DFT results

We ran LAK on r2SCAN geometries on an O atom (bonded to 2 In and 1 Zn; 2.94 Å from the defect) at an O vacancy holding one H (charge -1; as H on metal; the missing O was bonded to 2 Ga and 1 Zn; nearest metals Zn at 1.4 Å, Ga at 1.4 Å, Ga at 2.0 Å, Zn at 3.4 Å and Zn at 3.7 Å) in amorphous InGaZnO4 (cooled at 3 K/ps) (remark: such values missed their lab check; a learned potential made the glass; it may ionize in a larger cell; metals trap two of the electrons, and in HSE06 such forms are almost never as stable as charge +1) and found that its quadrupole coupling C_Q of ¹⁷O is 5.59 MHz.